{"compound": "FeCoNi", "space_group": "I4mm", "method": "PBEsol", "single-crystal elastic constant C12 [GPa]": 117.2, "single-crystal elastic constant C13 [GPa]": 164.1, "single-crystal elastic constant C33 [GPa]": 298.6, "single-crystal elastic constant C44 [GPa]": 122.8, "highest spin moment of any atom [μB]": 2.538, "Poisson's ratio (Hill)": 0.330, "experiment": "FeCoNi (Fm-3m): Poisson's ratio 0.35 (polycrystal)"}
{"compound": "tungsten titanium nitride (WTi3N4)", "space_group": "Cmm2, No. 35", "method": "HSE06", "calculated band-gap energy [eV]": 0.00}
{"compound": "intermetallic NbCo2Zn", "space_group": "Fm-3m, No. 225", "system": "+2.4% equibiaxial strain in (001)", "method": "PBEsol", "lowest ω_opt(Γ) (< 0 if imaginary) [cm^-1]": 188.8}
{"compound": "beryllium oxide (BeO)", "space_group": "P4_2/mnm, No. 136", "method": "r2SCAN-L", "calculated band-gap energy [eV]": 7.63, "experiment": "BeO (wurtzite, P63mc): band gap 10.59 eV"}
{"compound": "Pb1 S1 Se1 Zn1", "space_group": "P-6m2, No. 187", "method": "LDA", "remark": "without LO-TO splitting", "ω_max(Γ) [cm^-1]": 238}
{"compound": "In3BN4", "space_group": "P-43m", "system": "at 3 GPa", "method": "vdW-DF3-opt2", "DOS within ~0.2 eV of E_F [states/eV per atom]": 0.046}
{"compound": "intermetallic Ta2Mo", "space_group": "P4/mmm, No. 123", "method": "SCAN", "V/N [Å³ per atom]": 16.8}
{"compound": "D1a WNi4", "method": "r2SCAN", "intrinsic resistivity at 300 K [micro-ohm cm]": 26.3}
{"compound": "hafnium molybdenum nitride (HfMo3N4)", "space_group": "Pm-3m, No. 221", "system": "in the HfTi3N4 lattice", "method": "HSE06", "DOS within ~0.2 eV of E_F [states/eV per atom]": 0.537}
{"compound": "Ga3 P1 Sb2", "space_group": "P3m1, No. 156", "method": "LDA", "DOS within ~0.2 eV of E_F [states/eV per atom]": 0.050}
{"compound": "intermetallic EuPd2Pt2Ag", "space_group": "Imm2, No. 44", "method": "HSE06", "V/N [Å³ per atom]": 18.3}
{"compound": "Al3 C2 Ga1 La2 Mn4", "space_group": "I4mm, No. 107", "method": "MACE-MPA-0 (machine-learned potential)", "aggregate shear-wave velocity V_S [km/s]": 3.466, "Debye temperature Θ_D from the average sound velocity [K]": 459.9}